DFT results

1. CsTi2As2O (space group Pmmn), (001) surface: RPBE (remark: relaxed again to a volume 10% larger than its try's) adsorption energy of CO by RPBE -0.50 eV
2. TiRh3Al2 (space group Cmme), (023) surface: RPBE adsorption energy of CO by RPBE -1.40 eV
3. Nb18N19 (010) (space group C2): RPBE adsorption energy of CO by RPBE -1.63 eV
4. LiNiAu6 (111) (space group Fm-3m): RPBE adsorption energy of CO by RPBE -1.23 eV
5. HfIr5Ga2 (114) (space group I4/mmm): RPBE adsorption energy of CO by RPBE -2.11 eV
6. Ni2Cu2Zn3Ge (110) (space group P4/mmm): RPBE (remark: relaxed again to a volume 10% larger than its try's) adsorption energy of CO by RPBE -0.91 eV
7. NbZnGa2 (101) (space group I4/mmm): RPBE adsorption energy of CO by RPBE -1.51 eV
8. Li3Rh4AgCd4Sn4 (110) (space group P-43m): RPBE adsorption energy of CO by RPBE -1.37 eV
9. TiRh2Ga2 (0001) (space group P-3m1): RPBE adsorption energy of CO by RPBE -1.13 eV
10. LaPdAsO (space group P4/nmm), (102) surface: RPBE adsorption energy of CO by RPBE -0.14 eV
11. MnRh2Ga2Al2 (space group R-3m), (01-15) surface: RPBE adsorption energy of CO by RPBE -1.05 eV
12. Ru3Sb (10-10) (space group P63/mmc), slab: large: RPBE adsorption energy of CO by RPBE -1.47 eV